Relaxed structures from a DFT study of N on O's site near the interface of SiO2 on the polar faces of Al0.25Ga0.75N

They can include metastable forms and reference structures, such as a clean host or a free molecule. Learned potentials proposed many of the starting structures, and made any amorphous part.

A periodic cell (Al20Ga59H6N76O72Si33, charge +2, net moment 1 μB), relaxed in r2SCAN:
266
Lattice="11.4786 0 0 -0.4415 11.4701 0 0.8757 -0.6175 24.9292" pbc="T T T"
N 8.508 7.173 0.514
N 2.327 8.836 0.468
N 4.643 11.078 0.604
N 9.433 4.16 0.708
N 0.184 6.45 0.739
N 5.434 7.94 0.72
N 6.258 4.897 0.769
N 3.312 5.717 0.758
N 1.919 0.432 0.869
N 10.403 1.133 0.943
N 7.253 1.913 0.88
N 1.062 3.402 0.872
N 10.785 9.572 0.857
N 7.81 10.335 0.87
N 4.16 2.698 0.964
Ga 10.318 7.721 1.245
Ga 4.116 9.314 1.232
Ga 3.773 0.857 1.335
Ga 8.053 5.403 1.265
Ga 1.945 7.041 1.291
Ga 7.24 8.523 1.32
Al 1.087 10.077 1.28
Ga 6.816 0.094 1.358
Ga 9.046 2.396 1.414
Ga 11.182 4.705 1.362
Al 5.041 6.178 1.399
Al 0.624 1.662 1.464
Ga 5.935 3.175 1.512
Ga 2.815 3.975 1.453
Al 9.517 10.86 1.45
N 10.319 7.738 3.235
N 4.146 9.246 3.247
N 1.144 10.002 3.213
N 6.815 0.104 3.319
N 3.764 0.872 3.317
N 0.669 1.66 3.339
N 11.215 4.705 3.317
N 8.078 5.461 3.263
N 5.043 6.233 3.31
N 2.013 7.032 3.29
N 7.201 8.497 3.278
N 9.491 10.808 3.33
N 9.019 2.42 3.368
N 5.946 3.217 3.435
N 2.848 4.012 3.398
Ga 1.986 0.341 3.889
Ga 10.368 1.138 3.936
Ga 9.436 4.225 3.935
Al 6.364 4.991 3.923
Al 3.299 5.768 3.93
Ga 0.208 6.5 3.889
Ga 8.561 7.236 3.898
Al 5.465 8.008 3.873
Al 2.424 8.783 3.896
Ga 10.831 9.517 3.874
Ga 7.707 10.29 3.915
Ga 4.616 11.036 3.928
Ga 7.256 1.888 3.97
Ga 4.161 2.67 3.965
Ga 1.07 3.448 3.966
N 1.986 0.357 5.85
N 6.387 4.995 5.829
N 5.47 8.052 5.8
N 2.46 8.769 5.84
N 10.839 9.534 5.838
N 10.377 1.135 5.884
N 7.253 1.863 5.917
N 4.164 2.676 5.929
N 1.046 3.465 5.918
N 9.504 4.238 5.896
N 3.277 5.785 5.858
N 0.249 6.477 5.885
N 8.588 7.264 5.864
N 7.684 10.333 5.883
N 4.654 11.03 5.911
Al 1.978 7.03 6.449
Ga 9.492 10.802 6.448
Al 6.828 0.111 6.476
Ga 3.747 0.853 6.48
Ga 0.671 1.637 6.483
Ga 9.045 2.423 6.459
Ga 5.965 3.21 6.475
Ga 2.827 3.985 6.467
Al 11.239 4.731 6.468
Ga 8.144 5.485 6.52
Ga 5.076 6.268 6.481
Ga 10.367 7.765 6.471
Ga 7.245 8.531 6.479
Al 4.195 9.278 6.465
Ga 1.116 10.052 6.486
N 6.838 0.138 8.382
N 9.056 2.418 8.393
N 5.94 3.254 8.445
N 11.255 4.714 8.376
N 1.996 7.037 8.391
N 10.36 7.791 8.433
N 4.253 9.254 8.405
N 9.513 10.794 8.397
N 3.728 0.904 8.453
N 0.716 1.601 8.452
N 2.861 3.959 8.458
N 8.11 5.465 8.492
N 5.137 6.263 8.498
N 7.224 8.506 8.454
N 1.143 10.121 8.477
Al 4.202 2.685 8.882
Ga 10.371 1.123 8.984
Ga 7.287 1.937 9.004
Ga 1.049 3.408 9.016
Ga 9.491 4.194 9.037
Ga 3.344 5.768 8.975
Ga 0.193 6.504 8.999
Ga 2.465 8.831 9.015
Ga 7.733 10.307 8.985
Ga 4.642 11.082 9.001
Al 2.018 0.392 9.099
Al 6.397 4.971 9.122
Ga 8.598 7.266 9.095
Al 5.529 8.017 9.103
Ga 10.845 9.561 9.092
N 4.177 2.739 10.745
N 10.372 1.151 10.899
N 0.262 6.535 10.95
N 7.761 10.319 10.914
N 7.332 1.958 10.966
N 9.552 4.134 10.963
N 3.28 5.774 11.043
N 8.631 7.261 11.042
N 2.518 8.784 11.042
N 4.635 11.072 11.004
N 2.048 0.425 11.064
N 1.061 3.343 11.077
N 6.396 4.95 11.118
N 5.493 8.044 11.095
N 10.881 9.598 11.08
Ga 2.829 3.944 11.19
Al 1.975 7.047 11.272
Ga 6.892 0.159 11.507
Ga 3.86 1.007 11.524
Al 4.233 9.344 11.535
Ga 9.497 10.852 11.512
Al 0.598 1.541 11.638
Al 9.093 2.398 11.573
Ga 5.911 3.101 11.553
Ga 11.282 4.745 11.616
Ga 8.262 5.438 11.646
Ga 7.337 8.558 11.659
Ga 1.171 10.096 11.745
Ga 5.073 6.229 11.78
Ga 10.395 7.793 11.778
O 4.997 1.968 12.957
O 11.68 0.989 13.25
O 6.965 0.028 13.285
O 9.28 2.12 13.269
O 8.849 5.282 13.347
H 10.524 7.85 13.302
O 11.566 5.15 13.418
O 7.448 8.929 13.441
O 1.571 9.796 13.506
O 4.807 5.986 13.612
O 9.039 11.011 13.807
Si 10.236 1.049 13.996
Si 7.434 10.42 14.041
Si 10.162 5.242 14.257
H 1.722 5.412 14.438
O 2.957 7.651 14.411
N 4.111 9.985 14.397
Si 5.084 2.26 14.559
Si 2.541 9.242 14.642
O 6.273 3.371 14.706
O 3.592 2.839 14.938
Si 3.908 6.415 14.854
O 2.549 5.206 14.955
O 10.146 3.973 15.245
O 10.103 6.526 15.258
O 5.289 0.936 15.44
O 6.663 10.395 15.493
O 10.484 1.391 15.556
Si 5.092 10.811 15.643
O 1.028 3.078 15.805
Si 2.506 3.657 15.778
O 7.645 5.604 15.769
Si 7.005 4.099 15.985
Si 10.9 2.862 16.102
O 1.92 9.35 16.107
O 4.642 6.498 16.297
Si 8.85 6.645 16.269
O 8.534 8.237 16.473
O 10.853 9.559 16.611
O 8.006 3.034 16.657
O 5.779 4.302 17.029
O 4.527 10.413 17.105
O 2.99 4.038 17.211
Si 0.829 9.272 17.297
Si 9.388 9.365 17.296
O 8.542 10.736 17.494
O 10.415 2.996 17.643
Si 5.39 5.747 17.633
O 9.289 6.115 17.731
O 0.883 7.793 17.987
Si 8.826 2.931 18.068
O 6.739 6.306 18.38
O 1.225 10.428 18.366
Si 3.016 4.574 18.738
Si 4.69 10.842 18.683
O 6.696 -0.338 18.845
Si 8.261 -0.054 18.806
O 8.527 1.534 18.785
O 4.276 5.598 18.78
O 9.768 8.918 18.81
O 4.326 0.762 18.95
Si 8.222 5.757 18.899
O 8.306 4.135 19.033
O 1.673 5.414 19.017
Si 1.213 6.942 19.343
O 3.258 3.258 19.6
O 4.208 9.618 19.645
Si 1.514 -0.475 19.892
Si 3.518 1.715 20.007
O 2.031 1.045 20.074
O 2.458 7.663 20.065
O 8.442 10.747 20.145
Si 9.76 9.826 20.17
O 8.702 6.457 20.263
O 11.387 6.795 20.292
O 11.001 10.852 20.298
Si 3.13 8.991 20.703
O 1.966 10.1 20.888
Si 9.99 7.08 21.044
O 4.402 1.846 21.348
O 9.807 8.674 21.282
O 5.78 -0.287 22.067
O 3.632 8.585 22.195
Si 5.265 1.159 22.527
O 9.991 6.424 22.542
O 6.119 8.642 23.195
O 6.472 1.935 23.293
O 5.342 4.164 23.269
O 11.475 4.313 23.295
O 1.55 7.327 23.284
O 10.228 1.919 23.403
O 8.787 4.098 23.421
O 2.757 4.695 23.376
O 7.37 6.241 23.435
O 1.561 0.861 23.499
Ga 6.03 10.39 23.525
O 8.22 -0.567 23.579
O 4.67 6.604 23.575
O 8.712 8.318 23.626
Si 2.736 8.363 23.555
O 10.352 10.331 23.622
O 4.134 0.728 23.684
Ga 7.024 3.702 23.729
Ga 1.204 5.582 23.708
Si 8.924 6.728 23.715
O 2.101 9.871 23.687
Si 10.227 3.466 23.815
Ga 11.299 0.578 23.884
Si 4.207 5.067 23.884
Si 6.137 7.241 23.872
Si 2.76 -0.036 24.031
Si 8.879 9.852 24.021
H 8.098 1.268 24.783
H 1.973 2.784 24.775
H 11.602 9.041 24.764
H 5.103 2.114 24.876

A periodic cell (Al20Ga59H6N76O72Si33, charge +1), relaxed in r2SCAN:
266
Lattice="11.4786 0 0 -0.4415 11.4701 0 0.8757 -0.6175 24.9292" pbc="T T T"
N 8.513 7.19 0.532
N 2.32 8.856 0.457
N 4.646 11.085 0.59
N 9.424 4.174 0.691
N 6.259 4.914 0.742
N 3.311 5.737 0.731
N 0.176 6.466 0.718
N 5.442 7.954 0.697
N 1.923 0.455 0.861
N 10.401 1.149 0.934
N 7.247 1.927 0.863
N 4.157 2.713 0.935
N 1.056 3.421 0.85
N 10.782 9.59 0.857
N 7.812 10.354 0.87
Ga 10.319 7.737 1.244
Ga 4.117 9.321 1.215
Ga 6.815 0.112 1.349
Ga 3.777 0.872 1.319
Ga 11.174 4.721 1.341
Ga 8.048 5.416 1.26
Ga 1.939 7.053 1.269
Ga 7.239 8.54 1.317
Al 1.082 10.101 1.274
Al 0.622 1.683 1.45
Ga 9.038 2.41 1.4
Ga 2.812 3.994 1.423
Al 5.041 6.194 1.376
Ga 5.93 3.193 1.487
Al 9.515 10.879 1.45
N 8.064 5.478 3.249
N 10.309 7.756 3.229
N 4.136 9.26 3.228
N 1.135 10.022 3.202
N 6.803 0.124 3.305
N 3.758 0.89 3.296
N 0.659 1.679 3.321
N 9.003 2.439 3.35
N 11.2 4.724 3.291
N 5.035 6.251 3.283
N 2.003 7.05 3.262
N 7.188 8.517 3.269
N 9.479 10.827 3.325
N 5.937 3.238 3.405
N 2.84 4.032 3.362
Ga 1.98 0.363 3.875
Ga 10.355 1.163 3.92
Ga 4.153 2.693 3.942
Ga 1.063 3.473 3.94
Ga 9.423 4.244 3.921
Al 6.348 5.008 3.913
Al 3.29 5.786 3.905
Ga 0.201 6.515 3.873
Ga 8.545 7.252 3.885
Al 5.453 8.021 3.865
Al 2.413 8.797 3.879
Ga 10.82 9.537 3.865
Ga 7.69 10.309 3.906
Ga 4.605 11.052 3.914
Ga 7.238 1.911 3.959
N 1.972 0.38 5.834
N 6.36 5.012 5.812
N 3.264 5.806 5.817
N 8.561 7.281 5.843
N 5.45 8.068 5.786
N 2.442 8.784 5.82
N 10.818 9.555 5.827
N 10.353 1.161 5.861
N 7.225 1.885 5.902
N 4.15 2.7 5.889
N 1.032 3.493 5.878
N 9.482 4.26 5.874
N 0.236 6.494 5.857
N 7.656 10.353 5.869
N 4.634 11.049 5.892
Ga 0.65 1.676 6.449
Ga 9.014 2.448 6.442
Al 1.969 7.036 6.436
Ga 10.344 7.771 6.435
Ga 9.462 10.829 6.421
Al 6.803 0.134 6.467
Ga 3.74 0.891 6.458
Ga 5.935 3.233 6.484
Ga 2.816 4.012 6.451
Al 11.222 4.746 6.451
Ga 8.112 5.5 6.507
Ga 5.046 6.282 6.49
Ga 7.22 8.547 6.475
Al 4.178 9.296 6.451
Ga 1.103 10.068 6.457
N 11.227 4.731 8.344
N 6.802 0.161 8.372
N 3.716 0.945 8.423
N 0.685 1.645 8.398
N 9.014 2.442 8.37
N 2.851 3.987 8.395
N 1.986 7.04 8.365
N 10.326 7.793 8.384
N 7.198 8.526 8.446
N 4.225 9.276 8.385
N 9.464 10.827 8.368
N 5.909 3.279 8.453
N 8.069 5.48 8.469
N 5.103 6.281 8.483
N 1.117 10.135 8.467
Ga 10.349 1.166 8.936
Al 4.155 2.74 8.926
Al 1.996 0.449 8.989
Ga 7.25 1.963 9.009
Ga 1.075 3.459 9.026
Ga 9.461 4.219 9.016
Ga 0.178 6.517 8.963
Ga 2.454 8.815 8.979
Ga 10.778 9.563 8.992
Ga 7.686 10.331 8.975
Ga 4.603 11.099 8.996
Al 6.356 5.005 9.145
Ga 3.324 5.747 9.053
Ga 8.571 7.265 9.075
Al 5.493 8.028 9.113
N 10.345 1.184 10.847
N 4.119 2.788 10.77
N 9.483 4.152 10.933
N 0.229 6.559 10.893
N 7.708 10.352 10.926
N 2.015 0.468 10.95
N 7.298 1.964 10.985
N 1.041 3.383 10.976
N 3.26 5.805 11.043
N 8.617 7.254 11.015
N 10.801 9.601 10.987
N 4.588 11.094 10.987
N 6.343 4.993 11.139
N 5.467 8.071 11.051
N 2.453 8.811 11.063
Al 1.939 7.035 11.277
Ga 1.104 10.135 11.282
Ga 3.83 1.05 11.432
Ga 9.47 10.896 11.433
Ga 6.818 0.177 11.475
Al 0.588 1.626 11.529
Al 9.066 2.423 11.547
Ga 11.244 4.737 11.533
Ga 5.856 3.146 11.565
Ga 7.295 8.534 11.597
Ga 2.793 3.967 11.653
Ga 8.206 5.442 11.678
Ga 10.373 7.773 11.749
Al 4.212 9.357 11.687
Ga 5.01 6.294 11.883
O 5.145 2.039 13.016
O 11.764 1.027 13.137
O 9.301 2.102 13.239
H 2.858 3.878 13.171
O 6.936 -0.198 13.334
O 11.394 5.153 13.286
H 10.593 7.927 13.257
O 8.705 5.252 13.4
O 7.744 8.833 13.361
O 4.358 9.317 13.411
O 4.843 6.325 13.724
O 9.172 11.041 13.686
Si 10.36 1.112 13.929
Si 7.736 10.268 14.008
Si 10.091 5.214 14.226
N 4.149 10.259 14.492
Si 5.16 2.411 14.612
Si 6.031 -0.33 14.793
O 6.298 3.555 14.807
O 3.678 2.785 15.088
O 10.167 3.954 15.235
Si 4.195 6.43 15.208
O 10.092 6.499 15.241
O 2.962 5.336 15.277
O 5.672 1.088 15.428
O 6.924 10.399 15.42
O 10.688 1.418 15.466
O 3.592 7.894 15.555
O 1.143 3.285 15.748
Si 2.668 3.833 15.825
Si 3.438 9.449 15.894
Si 11.069 2.91 16.044
O 7.772 5.48 15.977
Si 7.124 3.992 16.145
O 1.85 9.639 16.109
Si 8.943 6.561 16.364
O 5.185 6.247 16.502
O 8.536 8.136 16.549
O 8.168 2.86 16.625
O 10.826 9.495 16.601
O 4.204 10.159 17.155
Si 9.39 9.283 17.327
Si 0.806 9.352 17.314
O 3.072 3.794 17.36
O 6.047 4.021 17.363
O 8.531 10.641 17.483
O 10.578 2.872 17.599
O 9.473 6.096 17.824
Si 5.622 5.499 17.883
Si 8.998 2.772 18.033
O 1.002 7.888 18.025
O 1.069 10.518 18.415
O 6.593 -0.362 18.612
Si 4.565 10.814 18.63
Si 8.181 -0.151 18.744
O 6.933 6.096 18.663
O 8.605 1.403 18.776
Si 3.058 4.485 18.8
O 9.813 8.883 18.84
O 4.23 0.757 18.891
O 1.754 5.439 18.949
O 4.399 5.399 18.929
O 8.58 3.983 19.033
Si 8.461 5.601 18.998
Si 1.343 6.96 19.331
O 3.099 3.214 19.773
O 4.178 9.718 19.767
Si 3.478 1.669 20.039
Si 0.962 10.945 19.979
O 2.647 7.583 20.051
O 8.285 10.591 20.1
Si 9.684 9.788 20.192
O 2.044 0.926 20.268
O 8.952 6.255 20.379
O 11.566 6.867 20.365
O 10.873 10.876 20.382
Si 3.115 8.967 20.736
O 1.784 9.885 20.875
Si 10.149 7.06 21.109
O 4.478 1.804 21.301
O 9.792 8.631 21.299
O 5.828 -0.295 22.07
O 3.628 8.63 22.243
Si 5.302 1.148 22.512
O 10.142 6.475 22.649
O 6.161 8.642 23.16
O 6.492 1.94 23.289
O 5.341 4.155 23.258
O 11.51 4.272 23.289
O 1.534 7.351 23.286
O 10.211 1.915 23.4
O 8.802 4.108 23.387
O 2.761 4.739 23.35
O 7.422 6.254 23.419
O 1.564 0.899 23.506
O 4.715 6.606 23.545
Ga 6.052 10.379 23.526
O 8.238 -0.554 23.577
O 8.728 8.332 23.641
Si 2.704 8.397 23.572
O 10.368 10.339 23.62
O 4.143 0.722 23.652
Ga 7.035 3.716 23.704
Ga 1.19 5.597 23.685
Si 8.971 6.749 23.731
O 2.055 9.899 23.694
Si 10.23 3.465 23.799
Si 6.175 7.246 23.846
Ga 11.302 0.59 23.875
Si 4.217 5.085 23.856
Si 2.76 -0.011 24.025
Si 8.894 9.867 24.025
H 8.093 1.277 24.765
H 5.103 2.129 24.847
H 1.957 2.798 24.753
H 11.595 9.06 24.764

A periodic cell (Al20Ga59H6N76O72Si33, charge +1), relaxed in r2SCAN:
266
Lattice="11.4786 0 0 -0.4415 11.4701 0 0.8757 -0.6175 24.9292" pbc="T T T"
N 8.513 7.186 0.535
N 2.321 8.851 0.459
N 4.647 11.081 0.59
N 9.426 4.17 0.69
N 6.26 4.911 0.742
N 3.313 5.734 0.731
N 0.177 6.463 0.718
N 5.443 7.951 0.697
N 1.058 3.418 0.848
N 1.925 0.453 0.86
N 10.402 1.146 0.933
N 7.249 1.924 0.863
N 4.159 2.71 0.933
N 10.783 9.586 0.857
N 7.812 10.351 0.872
Ga 10.319 7.733 1.245
Ga 4.118 9.318 1.216
Ga 6.816 0.109 1.35
Ga 3.779 0.87 1.317
Ga 11.175 4.717 1.341
Ga 8.05 5.412 1.262
Ga 1.94 7.048 1.27
Ga 7.24 8.537 1.318
Al 1.083 10.098 1.272
Al 0.623 1.681 1.449
Ga 9.04 2.407 1.4
Ga 2.813 3.99 1.422
Al 5.042 6.191 1.376
Al 9.517 10.875 1.449
Ga 5.932 3.191 1.487
N 10.311 7.753 3.229
N 4.14 9.258 3.227
N 1.137 10.02 3.2
N 6.806 0.122 3.306
N 3.761 0.888 3.293
N 0.661 1.677 3.32
N 9.006 2.436 3.349
N 11.203 4.721 3.291
N 8.066 5.475 3.251
N 5.038 6.249 3.283
N 2.005 7.047 3.262
N 7.191 8.514 3.269
N 9.482 10.825 3.324
N 5.939 3.237 3.405
N 2.842 4.029 3.361
Ga 1.982 0.361 3.871
Ga 10.358 1.16 3.92
Ga 4.156 2.691 3.941
Ga 1.066 3.471 3.939
Ga 9.426 4.242 3.921
Al 6.35 5.006 3.914
Al 3.294 5.783 3.905
Ga 0.203 6.512 3.873
Ga 8.548 7.25 3.887
Al 5.456 8.019 3.865
Al 2.416 8.794 3.877
Ga 10.823 9.534 3.863
Ga 7.694 10.306 3.905
Ga 4.607 11.05 3.913
Ga 7.241 1.91 3.957
N 1.976 0.378 5.829
N 6.363 5.012 5.815
N 3.269 5.804 5.817
N 8.564 7.28 5.846
N 5.455 8.066 5.785
N 2.446 8.781 5.816
N 10.822 9.553 5.823
N 10.357 1.159 5.861
N 7.229 1.886 5.9
N 4.154 2.699 5.888
N 1.036 3.492 5.877
N 9.485 4.259 5.874
N 0.239 6.492 5.857
N 7.662 10.349 5.868
N 4.639 11.047 5.889
Ga 0.655 1.674 6.448
Ga 9.019 2.447 6.441
Al 1.973 7.034 6.433
Ga 10.349 7.771 6.436
Al 4.182 9.293 6.446
Ga 9.468 10.826 6.421
Al 6.81 0.133 6.461
Ga 3.742 0.889 6.454
Ga 5.939 3.233 6.483
Ga 2.82 4.01 6.451
Al 11.226 4.744 6.451
Ga 8.116 5.499 6.508
Ga 5.05 6.284 6.494
Ga 7.222 8.545 6.477
Ga 1.107 10.067 6.452
N 11.232 4.728 8.345
N 6.817 0.162 8.363
N 3.719 0.944 8.416
N 0.692 1.642 8.397
N 9.02 2.443 8.368
N 2.856 3.985 8.395
N 1.989 7.035 8.358
N 10.331 7.795 8.386
N 4.229 9.274 8.375
N 9.475 10.824 8.369
N 5.913 3.28 8.453
N 8.073 5.479 8.47
N 5.108 6.288 8.493
N 7.199 8.525 8.453
N 1.123 10.134 8.454
Ga 10.356 1.165 8.933
Al 4.16 2.737 8.924
Al 2 0.442 8.988
Ga 7.256 1.964 9.003
Ga 1.08 3.455 9.027
Ga 9.466 4.219 9.016
Ga 0.183 6.516 8.96
Ga 2.457 8.814 8.97
Ga 10.794 9.564 8.997
Ga 7.697 10.33 8.971
Ga 4.614 11.099 8.974
Al 6.359 5.007 9.146
Ga 3.327 5.746 9.051
Ga 8.577 7.265 9.073
Al 5.491 8.04 9.125
N 10.35 1.186 10.843
N 4.124 2.779 10.768
N 2.022 0.461 10.949
N 9.487 4.153 10.934
N 0.232 6.556 10.891
N 7.725 10.35 10.924
N 4.611 11.097 10.946
N 7.304 1.965 10.979
N 1.046 3.378 10.98
N 3.264 5.8 11.042
N 8.622 7.254 11.014
N 2.456 8.797 11.02
N 10.821 9.602 10.995
N 6.344 4.997 11.144
N 5.46 8.101 11.088
Al 1.945 7.032 11.266
Ga 1.131 10.129 11.318
Ga 3.839 1.032 11.419
Ga 9.486 10.895 11.428
Ga 6.828 0.175 11.451
Al 0.594 1.617 11.53
Al 9.071 2.422 11.542
Ga 11.25 4.736 11.534
Ga 5.858 3.143 11.562
Ga 7.307 8.536 11.594
Ga 2.801 3.958 11.651
Ga 8.21 5.442 11.679
Ga 10.383 7.773 11.747
Al 4.177 9.39 11.687
Ga 5.007 6.301 11.879
O 5.157 2.035 13.016
O 11.749 1.005 13.132
O 9.291 2.097 13.235
H 2.881 3.868 13.168
O 6.876 -0.273 13.304
O 11.396 5.16 13.286
H 10.584 7.926 13.258
O 3.68 9.733 13.323
O 8.707 5.255 13.402
O 7.711 8.811 13.376
O 4.832 6.412 13.718
O 9.143 11.036 13.681
Si 10.346 1.103 13.926
Si 7.715 10.253 14.008
Si 10.094 5.219 14.227
Si 5.175 2.413 14.609
N 4.119 10.269 14.573
Si 6.012 -0.334 14.79
O 6.289 3.583 14.799
O 3.689 2.761 15.098
O 10.172 3.955 15.23
O 2.978 5.311 15.248
Si 4.181 6.436 15.207
O 10.093 6.503 15.244
O 5.735 1.107 15.417
O 6.918 10.417 15.422
O 10.678 1.414 15.461
O 3.545 7.882 15.56
O 1.147 3.267 15.734
Si 2.672 3.816 15.815
Si 3.421 9.436 15.927
Si 11.069 2.905 16.036
O 7.769 5.493 15.977
Si 7.12 4.005 16.14
O 1.842 9.643 16.151
Si 8.942 6.57 16.365
O 5.177 6.258 16.497
O 8.165 2.873 16.618
O 8.53 8.144 16.552
O 10.816 9.497 16.612
O 4.239 10.128 17.165
Si 0.788 9.349 17.339
Si 9.38 9.289 17.337
O 3.058 3.806 17.354
O 6.041 4.031 17.357
O 8.52 10.645 17.491
O 10.577 2.873 17.591
O 9.469 6.108 17.827
Si 5.616 5.508 17.879
Si 8.996 2.78 18.025
O 0.985 7.881 18.04
O 1.048 10.512 18.442
O 6.593 -0.352 18.633
Si 4.57 10.803 18.639
O 6.927 6.103 18.66
Si 8.18 -0.141 18.754
O 8.602 1.413 18.772
Si 3.054 4.486 18.799
O 4.217 0.739 18.89
O 4.392 5.406 18.923
O 9.806 8.893 18.851
O 8.578 3.991 19.026
O 1.75 5.435 18.966
Si 8.455 5.608 18.997
Si 1.334 6.956 19.345
O 3.11 3.209 19.763
O 4.181 9.706 19.774
Si 3.477 1.663 20.038
Si 0.957 10.949 20.002
O 2.634 7.586 20.064
O 8.286 10.607 20.111
Si 9.679 9.793 20.207
O 2.037 0.933 20.275
O 8.941 6.258 20.382
O 11.555 6.863 20.376
O 10.872 10.875 20.416
Si 3.114 8.966 20.747
O 1.794 9.898 20.894
Si 10.138 7.058 21.115
O 4.48 1.797 21.297
O 9.779 8.629 21.306
O 5.829 -0.301 22.069
O 3.631 8.627 22.251
Si 5.303 1.142 22.51
O 10.137 6.47 22.652
O 6.163 8.637 23.159
O 6.493 1.935 23.287
O 5.34 4.149 23.258
O 11.509 4.269 23.288
O 1.535 7.346 23.287
O 10.213 1.911 23.399
O 8.801 4.103 23.387
O 2.762 4.735 23.35
O 7.421 6.248 23.422
O 1.564 0.892 23.503
O 4.716 6.601 23.546
Ga 6.052 10.374 23.526
O 8.239 -0.558 23.577
O 4.143 0.716 23.649
O 8.726 8.326 23.648
Si 2.704 8.391 23.578
O 10.367 10.334 23.622
Ga 7.035 3.712 23.704
Ga 1.191 5.593 23.685
Si 8.969 6.744 23.736
O 2.054 9.892 23.701
Si 10.231 3.462 23.799
Si 6.175 7.242 23.846
Ga 11.302 0.585 23.873
Si 4.218 5.08 23.857
Si 2.76 -0.016 24.024
Si 8.893 9.862 24.027
H 8.095 1.275 24.765
H 5.107 2.127 24.845
H 1.959 2.796 24.752
H 11.594 9.057 24.764
